Simulation summary

AlGa<sub>2</sub>PAs<sub>2</sub> (Imm2, #44) was studied in GFN1-xTB (tight binding), where its shear modulus (VRH average) equals 32.14 GPa, its Hill Young's modulus E<sub>H</sub> equals 81.63 GPa, its Poisson's ratio (Voigt–Reuss–Hill average) equals 0.270, its Vickers hardness predicted by an empirical model equals 4.853 GPa, its longitudinal sound velocity v<sub>l</sub> (polycrystalline) equals 4.912 km s⁻¹ and its isotropic aggregate V<sub>S</sub> equals 2.757 km s⁻¹.
ordered Zr<sub>0.25</sub>Ti<sub>0.75</sub>Si<sub>0.75</sub>Ge<sub>0.25</sub> (Pm, #6) (+1.6% biaxial strain parallel to (001)) was studied in DFT (PBEsol), where its DOS within ~0.2 eV of E<sub>F</sub> equals 0.299 states/eV per atom, its strain energy per atom equals 6.482 meV atom⁻¹ and its ⟨σ<sub>∥</sub>⟩ (tension positive) equals 4.192 GPa.